Calculated properties

Ag3CuI4 (No. 215) by GFN1-xTB (tight binding) -> computed E_g (direct) 2.650 eV